First-principles data

Ag1 Co3 Ti8 (P4/mmm) was studied in DFT (PBEsol), where its volume equals 14.5 Å³ per atom.
Within HSE12s, a sheet of WMoO6 is found to have an electron effective mass m* of 0.52 m0.
La1 Na1 O6 Zr2 (R3) (in the NaLaTi<sub>2</sub>O<sub>6</sub> lattice) was studied in DFT (PBEsol), where its bulk modulus equals 254 GPa.
B1 In1 Zr2 (R-3m) was studied in DFT (PBEsol), where its density of states within about 0.2 eV of the Fermi energy equals 0.595 states/eV per atom and its Fermi-surface average of v<sub>F</sub> equals 4.083 10⁵ m/s.
Fe1 P4 Ru1 (P2/m) (biaxial ε<sub>∥</sub> = -1%, (001) plane) was studied in r2SCAN+rVV10, where its directional harmonic mean hole mass ⟨1/m<sub>h</sub>*⟩⁻¹ equals 0.355 m0, its strain energy equals 4.306 meV atom⁻¹ and its mean in-plane stress σ<sub>∥</sub> (positive = tensile) equals -5.079 GPa.
Within DFT (PBEsol), LaGaH6 (R-3m) is found to have a formation energy from the elements of -0.18 eV atom⁻¹.
Within SevenNet-l3i5 (machine-learned potential), MgGeO3 (R32) is found to have a Hill-averaged shear modulus G<sub>H</sub> of 91.31 GPa, a polycrystalline Young's modulus (Hill) of 232.7 GPa, a C11 of 298.6 GPa, a C12 of 128.9 GPa, a C13 of 91.55 GPa and a C33 of 324.2 GPa.
Within HSE12, Ta2N (P-31m) is found to have a calculated band-gap energy of 0.00 eV. When Ta2N (hexagonal, P63/mmc) is measured, the band gap is 0 eV (metallic, no gap).
Cs2 F4 Ni1 (I4/mmm) was studied in MACE-MPA-0 (machine-learned potential), where its bulk modulus equals 36 GPa.
C1 Co1 Fe2 La1 (P4/mmm) was studied in HLE17, where its total magnetic moment per atom equals 1.20 μB/atom.
Within TM, Ca2SiTe4 (P21/m) (remark: doubtful: it includes the strain energy of another functional's geometry) is found to have a formation energy from the elements of -0.91 eV atom⁻¹.
Ga4AlSb5 (Cm) (+0.8% biaxial strain in the (11-20) plane) was studied in PET-MAD-S 1.6 (machine-learned potential), where its volume equals 29.3 Å³ per atom.
Within DFT (r2SCAN), Br1 Ga1 O3 Sr2 (P4/nmm) (under an applied pressure of 9 GPa) is found to have a volume of 15.1 Å³ per atom.
Within DFT (PBEsol), Ru7 V6 (R-3m) (-1.5% strain applied along the [0001] axis) is found to have a density of states within about 0.4 eV of the Fermi energy of 1.114 states/eV per atom, a strain energy of 3.181 meV atom⁻¹ and a uniaxial stress σ (positive in tension) of -4.476 GPa.
Ca1 Ni1 Sn1 (P4/nmm) (-2% strain applied along the [001] axis) was studied in DFT (r2SCAN), where its lattice constant a equals 4.471 angstrom, its c-axis lattice parameter equals 6.668 angstrom, its calculated density equals 5.419 g/cm^3, its average nearest-neighbor distance ⟨d<sub>NN</sub>⟩ equals 2.736 angstrom, its minimum first-shell coordination distance d<sub>min</sub> of Ca equals 3.051 angstrom and its longest Ca bond length in the first coordination shell equals 3.362 angstrom.
Within PET-OMAD-S (machine-learned potential), Bi2 In1 Tl1 Zn2 (Cm) is found to have a volume of 25.3 Å³ per atom.
Within PET-OMat-S (machine-learned potential), N4 Nb1 Ti1 V2 (P4/mmm) is found to have a bulk modulus of 278 GPa.
Within DFT (PBEsol), Al8 Co1 Pt2 Ru5 (I4/mmm) (biaxial ε<sub>∥</sub> = -2%, (100) plane) is found to have a density of states within about 0.4 eV of the Fermi energy of 0.504 states/eV per atom, a strain energy of 15.06 meV atom⁻¹ and a mean in-plane stress σ<sub>∥</sub> (positive = tensile) of -9.456 GPa.
Within CAM-B3LYP, 8H-SiC (P6<sub>3</sub>mc) is found to have a calculated direct band gap of 7.170 eV and a median energy of optical transitions of 12.07 eV. In experiments on SiC (3C, F-43m), the smallest direct gap is 6.0 eV (298 K).
Be1 Rb1 Sb1 (P6<sub>3</sub>/mmc) was studied in r2SCAN+D4, where its electron effective mass m* equals 0.38 m0.
Al6 Rh5 Ru1 (Cmmm) was studied in DFT (r2SCAN), where its Θ<sub>D</sub> (elastic) equals 555.0 K.
In2B2As3P (Fmm2) was studied in PET-OMat-S (machine-learned potential), where its Θ<sub>D</sub> (elastic) equals 319.2 K.
Au1 Ni2 Sn4 (R-3m) (biaxial ε<sub>∥</sub> = +1.2%, (11-20) plane) was studied in DFT (PBEsol), where its volume equals 19.7 Å³ per atom.
Ag6 Al1 Co1 (P4/mmm) (biaxial ε<sub>∥</sub> = +2.25%, (001) plane) was studied in EAM (force field), where its volume equals 16.5 Å³ per atom.
Within SevenNet-l3i5+D3(BJ) (machine-learned potential), Ga1 In6 P7 (R3) is found to have a volume of 24.7 Å³ per atom.
hexagonal WC (P-6m2) (+3% uniaxial strain along [11-20]) was studied in DFT (r2SCAN), where its density of states within about 0.2 eV of the Fermi energy equals 0.135 states/eV per atom, its strain energy equals 16.83 meV atom⁻¹ and its uniaxial stress σ (positive in tension) equals 17.16 GPa.
NdPt2SiGe (I4mm) (+1.2% shear strain between [001] and [100]) was studied in DFT (PBEsol) (remark: doubtful: the average over energy may be far from the value at the Fermi level itself, and can even change the other way), where its density of states within about 0.2 eV of the Fermi energy equals 1.569 states/eV per atom.
Cu1 Se2 Sr1 (Cmcm) (biaxial ε<sub>∥</sub> = +2.4%, (001) plane) was studied in DFT (PBEsol), where its density of states within about 0.2 eV of the Fermi energy equals 0.145 states/eV per atom, its strain energy equals 7.522 meV atom⁻¹ and its mean in-plane stress σ<sub>∥</sub> (positive = tensile) equals 1.940 GPa.
ordered Ge<sub>0.375</sub>Sn<sub>0.625</sub> (Fmm2) was studied in WC (remark: doubtful: it includes the strain energy of another functional's geometry), where its formation energy from the elements equals 0.04 eV atom⁻¹.
ordered InP<sub>0.25</sub>Sb<sub>0.75</sub> (R3m) (-2.25% strain applied along the [0001] axis) was studied in PET-OMat-S (machine-learned potential), where its strain energy equals 4.082 meV atom⁻¹ and its uniaxial stress σ (positive in tension) equals -1.663 GPa.
Ge4 Ir1 Rh1 (P4/mmm) was studied in PET-OMat-S (machine-learned potential), where its Hill-averaged shear modulus G<sub>H</sub> equals 12.27 GPa, its polycrystalline Young's modulus (Hill) equals 35.65 GPa, its C11 equals 143.1 GPa, its C12 equals 119.0 GPa, its C13 equals 114.4 GPa and its C33 equals 144.3 GPa.
Within vdW-DF-cx, ordered PbS<sub>0.2</sub>Te<sub>0.8</sub> (R-3m) (remark: doubtful) is found to have an electron effective mass m* of 0.14 m0.